At the r²SCAN-D4/SMD//B3LYP-D4 level, the aqueous reaction SiF3(NHBH2) + H2O → BH2(NH2) + SiF3(OH) (undissociated molecules at 1 mol/L in pure water, no explicit solvent) (remark: checked against only a few measurements) shows a free energy of reaction ΔG$_{r}$ (T = 25 °C) of -59.1 kJ/mol.
According to HSE06, a Si atom (bonded to 2 O at 1.61 to 1.62 Å, 1 N at 1.70 Å and 1 Si at 2.33 Å; bonded to the added N; 1.3 Å into the amorphous SiO2 from the interface) at a Si dangling bond (backed by two O and one Si) with added NH2 (charge 0; 1.7 Å into the amorphous SiO2 from the interface) in a stack of SiO$_{2}$ film on the Si(110) substrate (remark: one small model of the interface) has an IAO-derived net atomic charge q(Si) in the ground state of 1.45 e.
At the rev-vdW-DF2 level, a bilayer of WSSe (S-W-Se from the bottom) on WSSe (Se-W-S from the bottom) sliding from AbA BcB to AbA CaC stacking (at +4% biaxial strain, sites lettered from the bottom, anions in capitals) (remark: not checked against measurements) shows a lattice parameter fixed to that of the isolated monolayer at the same strain of 3.363 Å, a change in electrostatic potential difference across the slab (vacuum above minus vacuum below) of 167.8 mV, a 2D ferroelectric polarization (half the magnitude of the out-of-plane dipole change per area on switching) of 0.743 pC/m, a second-order 2D elastic constant C$_{11}$ of a single sheet of 101.8 N/m and a second-order 2D elastic constant C$_{12}$ of a single sheet of 20.6 N/m.
At the r²SCAN on r²SCAN+rVV10 geometries level, a C atom (bonded to H, 2 C and Ru; C-C 1.50 to 1.51 Å, C-Ru 2.14 Å) of intact adsorbed RuCp2 on pristine RuAl(110) (coverage 1.00 per nm²) (remark: partly dissociated, with a bond stretched by over 18%; at best metastable, as a reacted form is lower) shows a Q$_{Bader}$ of C (ground state) of -0.21 e, a Bader atomic charge q(C) in the core-hole final state, hole charge counted of -1.08 e and a number of electrons gained by the adsorbate on core-hole formation from Bader analysis, which overestimates the charge transfer of 0.89.
According to HSE06 on r²SCAN geometries, a Ga atom (bonded to 4 O; 3.33 Å from the defect) at interstitial H (charge -1; as a hydroxyl; nearest metals Zn at 2.3 Å, Ga at 2.6 Å, In at 2.7 Å, In at 2.7 Å and In at 2.8 Å) in a-InGaZnO (In:Ga:Zn = 1:2:1) (remark: such values missed their lab check; a learned potential made the glass; metals trap two of the electrons, and in HSE06 such forms are almost never as stable as charge +1; includes a lasting rearrangement of the glass; the sign means little, as η is near 1) has a ⁷¹Ga quadrupolar coupling constant C_Q of 17.0 MHz.
According to rev-vdW-DF2, the band of the bend of OH bonded to Hf and O (mixed with the torsion of OH bonded to Si; bend of OH bonded to Hf and Si; the lower in wavenumber of 2 such; 2 modes per cell) at the reacting site after the step O-HfCl3* + H2O2 → O-HfCl2(OOH)* + HCl (earlier: HfCl4 binds at O-H and loses Cl as HCl) on hydroxylated α-cristobalite SiO$_{2}$(101) (single silanols, 4.9 OH/nm²) (1.6 nm² cell) (remark: such values missed their lab check in r2SCAN+rVV10; the product may have lower forms; less sure, as it couples to atoms that were held) has a harmonic vibrational frequency (intensity-weighted average) of 616 cm⁻¹.
At the G0W0@ωB97X-D3(BJ)//ωB97X-D3(BJ) level, gaseous Hf(OiPr)4 (name: tetraisopropoxohafnium) (remark: not checked against measurements) shows an ionization energy of occupied level 13, counted from the highest, degenerate levels grouped of 19.2 eV, an ionization energy of occupied level 14, counted from the highest, degenerate levels grouped of 22.3 eV, an ionization energy of occupied level 15, counted from the highest, degenerate levels grouped of 24.1 eV and an ionization energy of occupied level 16, counted from the highest, degenerate levels grouped of 29.7 eV.
At the r²SCAN + T-matrix level, a H dopant on a Te site in zinc telluride (ZnTe) [F-43m] (charge +1, H relaxed off the site, like an interstitial beside a vacancy) (remark: not checked against measurements; the defect's scattering is probably a little low; a charged defect's resonance can depend on the cell's size) shows a first (lowest) phonon-scattering resonance frequency, from phase shifts, whether sharp or broad of 2.5 THz.
According to LAK with a full core hole on r²SCAN geometries, an O atom (neighbours Ga at 1.94 Å (which has 5 O), Ga at 2.09 Å (6 O), In at 2.22 Å (5 O), In at 2.24 Å (6 O)) in amorphous ternary oxide containing indium and gallium in a mole ratio of 1 to 1 (defect-free, quenched sample 5, 1 eV broadening, energy scale calibrated to ZnO's measured peak) (remark: such values missed their lab check; a learned potential made the glass) has an E$_{onset}$ (O K-edge, σ = 0.25 Mb) of 532.22 eV, a spectral centroid E$_{c}$ of the oxygen K-edge absorption in the range 528 to 548 eV of 538.44 eV and an energy position E$_{max}$ of the only O K-edge XAS maximum of 535.7 eV.
At the r²SCAN with a full core hole level, the O atom (of those within 4 Å) whose 1s level changes most at an O vacancy (charge +2) in amorphous ternary oxide containing indium and gallium in a mole ratio of 1 to 5 (remark: such values missed their lab check; a learned potential made the glass; some sites aren't minima in HSE06; most sites include a lasting rearrangement of the glass) shows a defect-induced shift of the O K-edge XAS onset for the same atom (highest of 38 sites) of 0.90 eV, a spread (1 s.d.) of the X-ray absorption onset shift at the oxygen K edge among 38 sites of 0.73 eV, an edge-onset shift of the O K-edge X-ray absorption, same atom with versus without the defect, mean over 4 sites bonded to 2 Ga of -1.40 eV, an edge-onset shift of the O K-edge X-ray absorption, same atom with versus without the defect, mean over 20 sites bonded to 3 Ga of 0.27 eV, an O K-edge onset shift relative to the same atom without the defect, averaged over the 4 sites bonded to 2 In and 2 Ga of 0.24 eV and an O K-edge onset shift relative to the same atom without the defect, averaged over the 6 sites bonded to 1 In and 2 Ga of -0.21 eV.
At the r²SCAN-D4/SMD//B3LYP-D4 level, the aqueous cleavage of the Ge-Ge bond of Ge(SiH3)2(OH)-GeH3 (a cluster model of SiGe) by HF2⁻ (3 further explicit waters, etchant at 1 mol/L, direct path with no adduct) (remark: this method missed its lab check) shows a free energy of the pre-reaction complex with respect to the isolated reactants at 25 °C of 15.4 kJ/mol, a ΔG(INT) relative to isolated reactants (bond cleaved, new group on central atom, T = 25 °C) of 110.4 kJ/mol and a Gibbs energy ΔG of transition state 2 (transfer of hydrogen) relative to the infinitely separated reactants at 25 °C of 113.7 kJ/mol.
According to transition-state theory on r²SCAN+rVV10, the reaction Ge-Se + H2 → Ge-H + H-Se of one molecule with one Ge-Se bond in amorphous GeSe (at one 2.4 Å bond picked for a low product, with the attacked Ge bonded to 4 Se, and the leaving Se to 2 Ge at an angle of 94° to the bond) (remark: not checked against measurements; a learned potential made the glass; no tunnelling or back reaction) has a base-10 logarithm of the ZPE-inclusive rate prefactor in s⁻¹ at 25 °C of 13.0, a log10 rate coefficient (s⁻¹, molecule already at the bond, 400 °C) of 0.2, a reaction rate per bond at 400 °C in equilibrium with a gas reservoir at 1 bar (log10 of the value in s⁻¹) of -6.2, a base-10 logarithm of the ZPE-inclusive rate prefactor in s⁻¹ at 400 °C of 12.1, a log10 rate coefficient (s⁻¹, molecule already at the bond, 900 °C) of 5.0 and a reaction rate per bond at 900 °C in equilibrium with a gas reservoir at 1 bar (log10 of the value in s⁻¹) of -0.5.
At the LAK on r²SCAN geometries level, an O atom (bonded to 1 In and 3 Ga; 3.07 Å from the defect) at an O vacancy holding one H (charge +1; as H on metal; the missing O was bonded to 1 In, 1 Ga and 1 Zn; nearest metals Ga at 1.9 Å, In at 2.1 Å, Zn at 2.2 Å, Ga at 3.5 Å and Zn at 3.6 Å) in amorphous In-Ga-Zn oxide (In:Ga:Zn = 1:4:1) (remark: such values missed their lab check; a learned potential made the glass) shows a C_Q(¹⁷O) of 2.69 MHz.
At the ωB97X-D3(BJ) level, the product complex of the gas-phase reaction Hf(N(CH3)2)4 + C6H5OH → Hf(OC6H5)(N(CH3)2)3 + HN(CH3)2 (singlet; second reactant: a molecular model of a phenolic hydroxyl; surface modeled: an oxidised carbon mask, or a resist) shows an entropy with respect to the infinitely separated reactants (298 K, 1 bar) of -194.3 J/(mol K) and a net Hirshfeld charge on the first reactant moiety of 0.19 e.
According to TASK on r²SCAN+rVV10 geometries, a shorted FeCAP made of (001)-oriented Pca21 ZrO$_{2}$ and W(110) electrodes (8 cation planes thick, bcc W strained to fit the film, abrupt single-domain model, polarization counted from cubic fluorite, with 1/2 H added for each outermost cation at its top interface, at the bottom electrode) (remark: the same calculation in r2SCAN+rVV10 missed its lab check; includes any change in the interface's bonding) has a change in the interfacial barrier E$_{C}$ − E$_{F}$ on ferroelectric switching (P away from minus toward the electrode) of -0.38 eV.
According to RPBE//rev-vdW-DF2, Si$_{2}$H$_{6}$* dissociation to 2 SiH$_{3}$* on the Si-terminated (112) surface of tetragonal MoSi$_{2}$ with 4.8 Cl adatoms per nm² (1.24 nm² cell) (remark: the surface itself rearranges; the layer rearranges into a higher form than its reference, and a lower one may exist; DFT didn't follow the whole path; further bonds break past the saddle) has an E$_{TS}$ − E(separately adsorbed products) of 1.28 eV, a saddle-point energy with respect to the gaseous reactant of 2.04 eV and a transition-state energy relative to that on the clean surface, both referenced to the gas phase of 1.10 eV.
At the HSE06 level, an In atom (bonded to 4 O at 2.04 to 2.20 Å and 2 F at 2.30 to 2.37 Å; bonded to the added F; 4.4 Å into the amorphous In2O3 from the interface) at an O vacancy with added 2 F (charge 0; 5.5 Å into the amorphous In2O3 from the interface) in a stack of a-HfO$_{2}$/a-In$_{2}$O$_{3}$ stack (remark: one small model of the interface; includes a wider rearrangement of the stack) shows an IAO-derived net atomic charge q(In) in the ground state of 1.27 e.
At the LDA level, the polar Pca2₁ phase of Hf$_{0.5}$Zr$_{0.5}$O$_{2}$ doped with N on 3.12% of anion sites and compensated by vacancies on 1.56% of O sites ((111) film at +2% biaxial strain, one quasi-random Hf16Zr16O61N2 cell, uniform polarization reversal with oxygen crossing the cation planes, through Pbcm) (remark: the same calculation in r2SCAN+rVV10 missed its lab check; real films switch at far lower fields) shows an intrinsic coercive field for forward switching, from the steepest slope of the energy path of 19.9 MV/cm and an E$_{c}$,int from the path's maximum slope, backward direction of 18.4 MV/cm.
At the rev-vdW-DF2 level, CH$_{2}$CCHCCH* → CH$_{2}$CCHCC* + H* on the Sc/Si-terminated ScSi(010) surface (lattice constants c < a < b) (remark: this method missed its lab check) shows an E$_{a}$ from the adsorbed reactant of 1.52 eV and a saddle-point energy with respect to the gaseous reactant of -2.11 eV.
According to rev-vdW-DF2, a bilayer of H-MoSTe (S-Mo-Te from the bottom) on H-MoSTe (Te-Mo-S from the bottom) sliding from AbA BcB to AbA CaC stacking (sites lettered from the bottom, anions in capitals) (remark: the same calculation in r2SCAN+rVV10 missed its lab check; sensitive to the choice of valence shells) has a shear domain wall thickness in the FK model of 3.56 nm.
According to LDA, an uncharged 180° domain wall in an SnS-type monolayer of PbGeS2 (Ge and S above, Pb and S below) (started on a row with a lower metal, two walls per 10 cells) (remark: not checked against measurements; the wall may be at a saddle, and functionals differ widely) has a domain wall formation energy (< 0 when stripe domains are lower in energy) of 40.76 meV/Å, a DW thickness via the steepest gradient between neighboring rows of 4.2 Å and a peak polar displacement between the walls normalised to that of the uniformly polarised layer of 1.03.
At the harmonic transition-state theory on r²SCAN+rVV10//rev-vdW-DF2 level, the reaction Cu(CF3C(O)CC(CF3)O)(vtms)* → Cu(vtms)* + CF3C(O)CC(CF3)O* on Al/Cu-terminated θ-CuAl2(101) (vtms: vinyltrimethylsilane, SiC5H12) (remark: the same calculation in rev-vdW-DF2 missed its lab check on barriers; the saddle has no imaginary mode on a rigid slab) shows a log10 of the reverse rate constant in s⁻¹ at 300 °C, per site at unit coverages of 5.2.
According to ωB97M-V/SMD//B3LYP-D4, HF-mediated Si–N bond scission in the SiCN model cluster SiF$_{3}$-N(CH$_{3}$)$_{2}$ in water (3 further explicit waters, etchant at 1 mol/L, associative path) (remark: this method missed its lab check; the change with temperature is unreliable; rough, as its top isn't a saddle; ωB97M-V's Si-N barriers are far below those from measured etch rates) has a Gibbs free energy of activation ΔG‡ at 80 °C for the greatest climb from the reactants or any previously reached minimum of 62.1 kJ/mol and a log10 of the pseudo-first-order Eyring rate constant per bond in s⁻¹ at 80 °C and 1 mol/L etchant of 3.7.
According to LDA, tin-doped Hf$_{0.5}$Zr$_{0.5}$O$_{2}$, monoclinic P21/c polymorph, 6.25% cation-site doping (clamped to the polar phase's (001) plane at -2% biaxial strain, in its own lowest orientation, one quasi-random Hf15Zr15Sn2O64 cell) (remark: not checked against measurements) has an energy relative to the polar orthorhombic Pca2_1 film of -30.7 meV per formula unit.